Calculated properties

2H-aluminium nitride, defect pair of a Be atom occupying an Al lattice site and the Al vacancy, charge -1, spin 3/2, about Cs symmetry, nucleus: Al with 4 N at 1.87 to 1.91 Å, 1.87 Å from the atom with the most spin, mean of 2 alike / HSE06 (remark: a state with opposed spins is lower; the ground state is unsure; the sign means little, as η is near 1) / ²⁷Al quadrupolar coupling constant: 4.67 MHz / asymmetry parameter η: 0.91
corundum (aluminum(III) oxide), defect pair of a F atom occupying an O lattice site and an Y atom occupying an Al lattice site, charge 0, spin 1/2, about C1 symmetry, nucleus: Al with 6 O at 1.85 to 1.98 Å, 5.41 Å from the atom with the most spin / r2SCAN on HSE06 geometries (remark: this charge is never the stable one) / ²⁷Al quadrupolar coupling constant: 2.24 MHz / spin density integrated over the atom's Voronoi cell: 0.005 electrons